Computed values

crystal, system, method, remark, result
interstitial O in a stack of amorphous HfO2 and amorphous SiO2 between TiN(001) electrodes with 1.7 more O per nm², "3.2 Å inside the electrode from interface 1 (with the amorphous HfO2), 8.6×10¹³ per cm²", PBEsol, one site in one model; not checked against measurements, "E_form (E_F = electrode Fermi level, μ referenced to molecular O2) 1.55 eV"
interstitial N in a stack of amorphous HfO2 between TiN(001) electrodes with 5.2 extra O per nm², "interface 1, 1.2 Å from the electrode's surface plane, 8.6×10¹³ /cm²", PBEsol, one site in one model; includes another atom's leaving its site; includes a wider rearrangement of the stack; not checked against measurements, "E_form (E_F = electrode Fermi level, μ referenced to molecular N2) 1.09 eV"
C on the O site of an amorphous Al2O3 film stacked between Ru(0001) electrodes, "distance to the outermost electrode plane 1.3 Å, interface 1, neighbours: 2 Al, 1 Ru, sheet density 10.5×10¹³ cm⁻²", LAK, one site in one model; the defect moves or rebonds away from this site; far spins add noise; not checked against measurements, formation energy E_form at the metal electrode's Fermi level (chemical potentials from graphite and the O2 molecule) 4.04 eV
an N vacancy in a stack of amorphous HfO2 between TaN(001) electrodes with 4.8 more O per nm², "in the electrode's outer plane at interface 1, at a site bonded to 1 Hf + 5 Ta, 8.0×10¹³ per cm²", PBEsol, one site in one model; includes a wider rearrangement of the stack; not checked against measurements, "E_form (E_F = electrode Fermi level, μ referenced to molecular N2) 2.67 eV"
N on O's site in a stack of monoclinic HfO2(010) between Mo(110) electrodes with 5.6 more O per nm², "7.3 Å from the electrode's outer plane at interface 1, in the monoclinic HfO2, at a site bonded to 3 Hf, 9.4×10¹³ per cm²", r2SCAN, one site in one model; not checked against measurements, E_f at the electrode's E_F (N2 and O2 molecule references) 3.74 eV
one H atom replacing O in the W(001)/o-Hf0.5Zr0.5O2/W(001) structure, "distance to the outermost electrode plane 1.9 Å, interface 1, neighbours: 2 Hf, 1 W, sheet density 7.5×10¹³ cm⁻²", LAK, one site in one model; not checked against measurements, E_f at the electrode's E_F (H2 and O2 molecule references) 4.44 eV
interstitial F in a stack with an a-HfO2 dielectric and Ru(0001) top and bottom electrodes, "interface 1, 2.1 Å from the electrode's surface plane, 10.5×10¹³ /cm²", HSE06, one site in one model; includes a wider rearrangement of the stack; run without spin; not checked against measurements, "E_form (E_F = electrode Fermi level, μ referenced to molecular F2) -4.52 eV"
a Ti vacancy in a stack of monoclinic ZrO2(010) between TiN(001) electrodes with 5.5 more O per nm², "4.3 Å inside the electrode from interface 1, at a site bonded to 6 N, 9.2×10¹³ per cm²", HSE06, one site in one model; a hybrid's energy for a metal is a doubtful reference; not checked against measurements, formation energy at the electrode's Fermi level (against hcp Ti) 3.19 eV
N on the O site of an amorphous Al2O3 film stacked between Mo(110) electrodes, "distance to the outermost electrode plane 1.1 Å, interface 1, neighbours: 1 Al, 3 Mo, sheet density 8.9×10¹³ cm⁻²", LAK, one site in one model; not checked against measurements, E_f at the electrode's E_F (N2 and O2 molecule references) 2.65 eV
Al on Si's site in a stack of amorphous SiO2 between Mo(110) electrodes with 1.8 more O per nm², "9.2 Å from the electrode's outer plane at interface 1, in the amorphous SiO2, at a site bonded to 4 O, 8.9×10¹³ per cm²", HSE06, one site in one model; includes a wider rearrangement of the stack; a lone defect's would differ; a hybrid's energy for a metal is a doubtful reference; not checked against measurements, formation energy at the electrode's Fermi level (against fcc Al and Si) 0.40 eV
C_O substitutional defect in the TaC(001)/m-HfO2(001)/TaC(001) heterostructure, "distance to the outermost electrode plane 1.3 Å, interface 1, neighbours: 2 Hf, 1 Ta, sheet density 7.5×10¹³ cm⁻²", r2SCAN, one site in one model; the defect moves or rebonds away from this site; not checked against measurements, formation energy E_form at the metal electrode's Fermi level (chemical potentials from graphite and the O2 molecule) 5.66 eV
La on Hf's site in a stack of amorphous HfO2 between Ti3AlC(001) electrodes, "2.7 Å from the electrode's outer plane at interface 1, at a site bonded to 1 Al + 5 O, 7.2×10¹³ per cm²", HSE06, one site in one model; run without spin; a hybrid's energy for a metal is a doubtful reference; not checked against measurements, "energy of formation with respect to double hexagonal close-packed lanthanum and hexagonal close-packed hafnium, with the Fermi level set by the electrode -0.84 eV"
Cl_O defect in a TiN(111)/orthorhombic Hf0.5Zr0.5O2/TiN(111) capacitor, "distance to the outermost electrode plane 1.6 Å, interface 1, neighbours: 3 Ti, 1 Zr, sheet density 6.3×10¹³ cm⁻²", r2SCAN, one site in one model; the defect moves or rebonds away from this site; not checked against measurements, E_f at the electrode's E_F (Cl2 and O2 molecule references) 3.52 eV
interstitial oxygen in an amorphous Al2O3 stack between TaN(001) electrodes, "interface 2, 1.8 Å from the electrode's surface plane, 8.0×10¹³ /cm²", r2SCAN, one site in one model; not checked against measurements, "E_form (E_F = electrode Fermi level, μ referenced to molecular O2) -5.56 eV"
Al-substituted Si site in an a-SiO2 stack with Ru(0001) electrodes on both sides and 1.1 more O per square nanometre, "in a-SiO2, 10.3 Å from the outermost atomic plane of the electrode at interface 1, coordinated by 4 O, 10.5×10¹³ cm⁻²", LAK, one site in one model; a lone defect's would differ; not checked against measurements, formation energy at the electrode's Fermi level (against fcc Al and Si) 0.91 eV
substitutional La_Hf in a W(110)/m-HfO2(010)/W(110) stack with 5.6 excess O atoms per nm², "distance 2.7 Å to the electrode's outermost atomic plane, interface 1, bonds to 6 O, 9.4×10¹³ cm⁻²", PBEsol, one site in one model; not checked against measurements, "energy of formation with respect to double hexagonal close-packed lanthanum and hexagonal close-packed hafnium, with the Fermi level set by the electrode 0.41 eV"
oxygen vacancy in a stack of a-Al2O3 between two TiN(001) electrodes, "distance to the outermost electrode plane 2.0 Å, interface 2, neighbours: 2 Al, 1 Ti, sheet density 8.6×10¹³ cm⁻²", HSE06, one site in one model; not checked against measurements, "E_form (E_F = electrode Fermi level, μ referenced to molecular O2) 5.77 eV; E_scav of this O onto an interior N site of the electrode, that N pushed towards or into the interface (negative = favourable) 6.63 eV; oxygen scavenging energy of this site, with the O filling an existing N vacancy of the electrode (negative = favorable) 1.75 eV; energy cost of taking O from this site to the nearer interface (negative = energy gain) 1.52 eV"
interstitial O in a stack of amorphous Ta2O5 between TiN(001) electrodes, "1.9 Å from the electrode's outer plane at interface 2, 8.6×10¹³ per cm²", HSE06, one site in one model; not checked against measurements, "E_form (E_F = electrode Fermi level, μ referenced to molecular O2) -2.77 eV"
interstitial O in a stack of amorphous SiO2 between TiN(001) electrodes with 1.7 more O per nm², "2.0 Å from the electrode's outer plane at interface 1, 8.6×10¹³ per cm²", LAK, one site in one model; not checked against measurements, "E_form (E_F = electrode Fermi level, μ referenced to molecular O2) -3.99 eV"
C on the O site of an amorphous HfO2 film stacked between Pt(111) electrodes, "distance to the outermost electrode plane 1.2 Å, interface 1, neighbours: 2 Hf, 1 Pt, sheet density 9.9×10¹³ cm⁻²", PBEsol, one site in one model; the defect moves or rebonds away from this site; includes another atom's leaving its site; includes a wider rearrangement of the stack; not checked against measurements, formation energy E_form at the metal electrode's Fermi level (chemical potentials from graphite and the O2 molecule) 2.43 eV